DFT results

orthorhombic La<sub>4</sub>Se<sub>3</sub>SF<sub>4</sub> (Fmm2) by r²SCAN -> average distance d<sub>avg</sub> from Se to the 12 nearest atoms 3.192 Å